Formula  Symmetry  Case  Method  Remark  Substitution energy [eV]
stannite Cu2ZnSiS4  I-42m  Cl substituting for S, 1 in 16  PET-OMat-S (machine-learned potential)  -  0.8
tetragonal Ga$_{6}$P$_{5}$As  P-4m2, tetragonal  S replacing P (site 3 of 3), 1/20 substitution  HSE06  doubtful: it includes the strain energy of another functional's geometry  0.9
Ni2Si  P-62m  Al substituting for Si (11-fold site), 1 in 9  PBEsol  -  0.5
Sb$_{3}$AsS$_{6}$  -  Te replacing S (site 4 of 6) in a sheet, 1/18 substitution  HSE06  doubtful: the cell isn't fully relaxed  0.2
tetragonal Fe$_{6}$GaSi  P4/mmm, tetragonal  Li replacing Ga, 1/4 substitution  MACE-MPA-0 (machine-learned potential)  -  1.2
C15 TiCo$_{2}$  Fd-3m, cubic  Hf replacing Co, 1/16 substitution  r2SCAN  -  0.9
cubic Nb$_{3}$In  Pm-3n, cubic  Pd replacing In, 1/8 substitution  SevenNet-0 (machine-learned potential)  -  -0.6
In5Ga2As7  Cm  Sn substituting for Ga (site 1 of 2), 1 in 6  mBEEF  doubtful: it includes the strain energy of another functional's geometry  0.7
Rb2ZnTe2  Ibam  Se substituting for Te, 1 in 12  PBEsol+D3  doubtful: it includes the strain energy of another functional's geometry  -0.5
tetragonal CeMo$_{2}$CSi$_{2}$  P4/mmm, tetragonal  Ga replacing Si, 1/8 substitution  BEEF-vdW  -  0.4
cubic HfRu$_{2}$Ge  Fm-3m, cubic  Sb replacing Ge, 1/8 substitution  PET-MAD-S 1.6 (machine-learned potential)  -  0.5
Sr5Bi3  P63/mcm  Y substituting for Sr (3-fold site), 1 in 20  PBEsol  -  0.6
trigonal TiPtSTe$_{3}$  P3m1, trigonal  P replacing S, 1/4 substitution  SevenNet-0 (machine-learned potential)  doubtful: it includes the strain energy of another functional's geometry  1.2
LaScGa6  P4/mmm  In substituting for Ga (next to 8 Ga and 4 La), 1 in 24  PBEsol  -  0.3
TaMo15  Pm-3m  Nb substituting for Mo (site 2 of 4), 1 in 30  PBEsol  -  -0.4
orthorhombic Sr$_{2}$Ag$_{3}$Zn  Fmmm, orthorhombic  Ba replacing Sr (next to 8 Ag and 4 Zn), 1/12 substitution  HSE06  -  0.0